{"formula": "H_O (one H on an O site) in amorphous In-Al-Zn oxide with In:Al:Zn = 3:1:2", "case": "site-averaged value", "xc": "r²SCAN + transition-state theory", "remark": "a learned potential made the glass; not checked against measurements; in r2SCAN it would probably ionise first at some sites", "log10 of the lowest-barrier hop's rate per second (charge +1, H moves among the metals, at 100 °C)": -4.7, "log10 of the lowest-barrier hop's rate per second (charge +1, H moves among the metals, at 250 °C)": 0.5, "log10 of the lowest-barrier hop's rate per second (charge +1, H moves among the metals, at 400 °C)": 3.4}
{"formula": "amorphous In2O3 containing an F_i defect", "case": "site-averaged value", "xc": "HSE06 (relaxed in HSE06) + transition-state theory with r²SCAN prefactors", "remark": "a learned potential made the glass; not checked against measurements; a lower hop is often missed; one hop doesn't show how mobile it is", "log10 of the lowest-barrier hop's rate per second (charge -1, F moves to another place, at 100 °C)": -0.4, "log10 of the lowest-barrier hop's rate per second (charge -1, F moves to another place, at 250 °C)": 3.3, "log10 of the lowest-barrier hop's rate per second (charge -1, F moves to another place, at 400 °C)": 5.4}
{"formula": "fluorine interstitial defect in amorphous In-Ga-Zn oxide of metal composition In:Ga:Zn = 1:1:4", "case": "site-averaged value", "xc": "HISS + transition-state theory with r²SCAN prefactors", "remark": "a learned potential made the glass; not checked against measurements; a lower hop is often missed; one hop doesn't show how mobile it is", "log10 of the lowest-barrier hop's rate per second (charge -1, F moves to another place, at 100 °C)": 1.3, "log10 of the lowest-barrier hop's rate per second (charge -1, F moves to another place, at 250 °C)": 4.5, "log10 of the lowest-barrier hop's rate per second (charge -1, F moves to another place, at 400 °C)": 6.3}
{"formula": "H_i defect in amorphous In-Ti oxide, cation ratio In:Ti = 5:1", "case": "site-averaged value", "xc": "DD-PBE0 + transition-state theory with r²SCAN prefactors", "remark": "a learned potential made the glass; not checked against measurements; in r2SCAN it would probably ionise first at some sites", "log10 of the lowest-barrier hop's rate per second (charge -1, H moves among the metals, at 100 °C)": 3.8, "log10 of the lowest-barrier hop's rate per second (charge -1, H moves among the metals, at 250 °C)": 6.4, "log10 of the lowest-barrier hop's rate per second (charge -1, H moves among the metals, at 400 °C)": 7.9}
{"formula": "interstitial H in amorphous In-Nb oxide (In:Nb = 5:1)", "case": "mean over sites", "xc": "HSE06 (relaxed in HSE06) + transition-state theory with r²SCAN prefactors", "remark": "a learned potential made the glass; not checked against measurements; only 4 of 12 sites gave a value; in r2SCAN it would probably ionise first at some sites", "log10 of the lowest-barrier hop's rate per second (charge -1, from H on metal to a hydroxyl, at 100 °C)": 1.5, "log10 of the lowest-barrier hop's rate per second (charge -1, from H on metal to a hydroxyl, at 250 °C)": 4.9, "log10 of the lowest-barrier hop's rate per second (charge -1, from H on metal to a hydroxyl, at 400 °C)": 6.8}
{"formula": "V_O-2H complex in a-GaZnO with Ga:Zn = 5:1", "case": "site-averaged value", "xc": "HSE06 + transition-state theory with r²SCAN prefactors", "remark": "a learned potential made the glass; not checked against measurements", "log10 of the lowest-barrier hop's rate per second (charge 0, from two H on metals to H2, at 100 °C)": -5.0, "log10 of the lowest-barrier hop's rate per second (charge 0, from two H on metals to H2, at 250 °C)": 0.2, "log10 of the lowest-barrier hop's rate per second (charge 0, from two H on metals to H2, at 400 °C)": 3.1}
{"formula": "H_O (one H on an O site) in amorphous In-Si-Zn oxide with In:Si:Zn = 3:1:2", "case": "site-averaged value", "xc": "r²SCAN + transition-state theory", "remark": "a learned potential made the glass; not checked against measurements", "log10 of the lowest-barrier hop's rate per second (charge +1, H moves among the metals, at 100 °C)": -5.4, "log10 of the lowest-barrier hop's rate per second (charge +1, H moves among the metals, at 250 °C)": -0.2, "log10 of the lowest-barrier hop's rate per second (charge +1, H moves among the metals, at 400 °C)": 2.7}
{"formula": "H_i defect in amorphous In-Ga oxide, cation ratio In:Ga = 1:1", "case": "site-averaged value", "xc": "HISS + transition-state theory with r²SCAN prefactors", "remark": "a learned potential made the glass; not checked against measurements; leaves out hops that are too fast for the theory, which lowers the mean", "log10 of the lowest-barrier hop's rate per second (charge +1, the proton moves to another O, at 400 °C)": 7.4}
{"formula": "O vacancy in amorphous In–Y–O with a cation ratio In:Y of 5:1", "case": "site-averaged value", "xc": "r²SCAN + transition-state theory", "remark": "a learned potential made the glass; not checked against measurements", "log10 of the lowest-barrier hop's rate per second (charge +2, the vacancy moves, at 100 °C)": 4.4, "log10 of the lowest-barrier hop's rate per second (charge +2, the vacancy moves, at 250 °C)": 6.9, "log10 of the lowest-barrier hop's rate per second (charge +2, the vacancy moves, at 400 °C)": 8.2}